DFT results

Pd3Bi2AlI2 in I-4m2, at 4.5 GPa by r²SCAN+rVV10 => theoretical band gap 0.00 eV
Mo$_2$Ti in Fmmm, uniaxial strain ∥ [010]: +1% by DFT-PBE => average volume per atom 16.0 Å³ per atom
BiCu$_4$As$_3$S$_4$ in Pm, +1.6% (001) biaxial strain by DFT-PBEsol => strain energy per atom 3.417 meV/atom, average in-plane stress (tensile positive) 1.749 GPa
ZnHgTe$_2$ in R$\bar{3}$m by DFT (r2SCAN) => average volume per atom 25.9 Å³ per atom